We ran r²SCAN on a two-dimensional crystal of MoNb2Se8W and found that its electron affinity is 5.55 eV.
We ran PBE on the (10-10) face of AlIn2P3 in No. 164 (13.0 Å slab) and found that its work function is 4.65 eV.
We ran MACE-MPA-0+D3(BJ) (machine-learned potential) on CdHg3I2Br6 in Pmm2 and found that its volume is 35.3 Å³ per atom.
When Bi3Br3Ga in No. 221 is calculated with r²SCAN, the density of states within about 0.4 eV of the Fermi level is 0.484 states/eV per atom.
When the (010) surface of In2GaAl2As5 in Cm (8.3 Å film) is calculated with HSE06@PBE, the theoretical band gap is 1.78 eV.
When the (010) surface of WMo4 in Fmmm (8.8 Å film) is calculated with LDA, the density of states within about 0.2 eV of the Fermi level is 0.911 states/eV per atom.
When the (11-20) surface of MgZnSSe in P3m1 (6.1 Å film) is calculated with PBE, the ionization potential is 6.09 eV.
When the (100) face of HLaS in No. 129 (16.3 Å slab) is calculated with PBE, the surface energy is 0.91 J/m².
We ran HSE06 on a (11-20)-oriented slab of SeZn (thickness ~8 Å, S replacing the outermost Se atoms) and found that its electron affinity is 3.46 eV.
We ran MACE-MPA-0 (machine-learned potential) on the (110) face of AlCrMo in No. 107 (6.5 Å slab) and found that its surface energy is 2.07 J/m².
We ran HSE06 on diamond cubic Si in Fd-3m and found that its theoretical widest gap near the Fermi level is 1.174 eV and its theoretical gap between filled and empty levels is 1.174 eV. When it is measured, the band gap is 1.11 eV (298 K).
We ran PET-OMAD-S (machine-learned potential) on Cd8MgPd2Pt2Zn3 in No. 42 and found that its bulk modulus is 103 GPa.